Calculated properties

compound & symmetry & system & method & remark & result \\
\hline
aqueous [Cu(CH$_{2}$N$_{5}$)$_{2}$(OH)(H$_{2}$O)$_{2}$]⁻ ion & - & square pyramidal, doublet, ligand bound by 2 ring N; ligand, in any protonation state: 5-aminotetrazolate & B3LYP-D4/C-PCM with no outer waters & - & highest harmonic vibrational frequency 3818 cm-1 \\
PH$_{3}$ on the Si-terminated (110) surface of Mo$_{5}$Si$_{3}$ & - & - & r2SCAN+rVV10//rev-vdW-DF2 & the same calculation in rev-vdW-DF2 missed its lab check on binding energies & harmonic Gibbs free energy of adsorption at 10 Pa and 200 °C -0.32 eV; harmonic Gibbs free energy of adsorption at 10 Pa and 300 °C -0.08 eV; harmonic Gibbs free energy of adsorption at 10 Pa and 400 °C 0.17 eV \\
zircon-type hafnium(IV) silicate & - & Bi substitutional on Hf (Bi$_{Hf}$), total magnetic moment 0 μB for q = +1 and 1 μB for q = 0 & hybrid DFT (HSE06) & such values missed their lab check & emission FWHM at 0 K for electron capture in charge state +1 0.65 eV; emission FWHM at 0 K for hole capture in charge state 0 0.57 eV \\
monoclinic Hf$_{0.75}$Zr$_{0.25}$O$_{2}$, space group P21/c, with Ti substituted on 3.12% of the cation sublattice & - & fully relaxed Hf$_{23}$Zr$_{8}$TiO$_{64}$ supercell, one special quasi-random structure & DFT (r2SCAN) & not checked against measurements & tr(ε$_{∞}$)/3 4.69 \\
Ir(111)-(2×2) with 0.25 ML of O in fcc sites & - & C atom (bonded to 2 H, N and C) of intact adsorbed HNEtMe, at a coverage of 0.98/nm² & r2SCAN ΔSCF on r2SCAN+rVV10 geometries & its lab check passed, but had no case like this & C 1s core-level binding energy (CLBE, Fermi-level reference, aligned to one measured peak) 285.19 eV \\
GaSb (gallium(III) antimonide) & - & H in an interstitial position (H$_{i}$), charge +1, C3v symmetry, atom: the defect's H, with 1 Sb and 1 Ga as neighbours & DFT (r2SCAN) & - & Sb–H–Ga bond angle 179 degrees \\
trigonal Ta$_{2}$N (tantalum heminitride) & P$\bar{3}$m1, no. 164 & isolated 1.78 nm thick (10$\bar{1}$0) slab, atomic layers: 20, termination: Ta on both faces, as-cut spacing to next Ta layer: 0.89 Å & DFT (r2SCAN) & this method missed its lab check on elements' work functions; magnetic here, unlike the bulk, perhaps spuriously & electron work function 4.24 eV \\
the aqueous cleavage of the Si-N bond of Si(OH)3-N(CH3)SiH3 (a cluster model of SiCN) by F⁻ & - & 3 further explicit waters, etchant at 1 mol/L, associative path & PBE0-D3(BJ)/SMD//B3LYP-D4 & this method missed its lab check; the change with temperature is unreliable; ωB97M-V's Si-N barriers are far below those from measured etch rates & log10(k$_{Eyring}$/s⁻¹) per bond at 80 °C with 1 mol/L etchant 1.8 \\
CH$_{4}$ on a bare zinc-blende-phase ZnS(110) slab & - & molecular adsorption, coverage 0.82 nm⁻² & r2SCAN+rVV10 & - & E$_{def}$,surf 0.01 eV; adsorbate contribution to the deformation energy 0.01 eV; E$_{int}$ between the deformed adsorbate and surface -0.24 eV; nonlocal correlation contribution to the adsorption energy (dispersion) -0.12 eV; zero-point vibrational energy difference upon adsorption 0.02 eV; ω$_{max}$ of the adsorbate (harmonic) 3146 cm-1 \\
CH$_{3}$OH adsorbed on CO-precovered Ru(0001) with 5.9 CO per nm² & - & surface cell area 1.02 nm² & rev-vdW-DF2 & - & shortest O-Ru distance (adsorbate O, surface Ru) 2.23 Å; C-H bond length of the adsorbed species 1.10 Å; C-O bond length of the adsorbed species 1.45 Å; O-H bond length of the adsorbed species 0.99 Å \\
bixbyite indium sesquioxide & - & Hf–vacancy complex (Hf$_{In}$–Vac$_{In}$), charge -1, spin 1/2, on the In site with 6 O at a mean 2.18 Å and the In site with 6 O at a mean 2.19 Å, about C1 symmetry, nucleus: O with 4 In at 2.16 to 2.22 Å, 2.66 Å from the atom with the most spin & r2SCAN on HSE06 geometries & this charge is never the stable one; the sign means little, as η is near 1 & electric quadrupole interaction constant eQV_zz/h of O-17 -1.46 MHz \\
cubic NiAl (nickel monoaluminide) & Pm$\bar{3}$m, no. 221 & vanadium substitutional on Ni & DFT (r2SCAN) & not checked against measurements & heat of solution of vanadium (references: bulk V and bulk Ni) 1.42 eV \\